First-principles data

With derived from HSE06, and from a hydrogen-like model (on r2SCAN's band mass), and from the study of a defect (r2SCAN, against HSE06's band edges), we obtain for oxygen-site fluorine in orthorhombic antiperovskite Ca3GeO (space group Pnma) a formation energy of the ionised fluorine dopant for a Fermi level at the conduction band edge of 0.99 eV.